| Crystal | Symmetry | Functional | Remark | Mixing energy relative to CoNi₂Si₃ and CoPt₂Si₃ in the P21/m structure [meV/atom] |
|---|---|---|---|---|
| Pt₃NiCo₂Si₆ | #6 | rSCAN | doubtful: it includes the strain energy of another functional's geometry | 12.00 |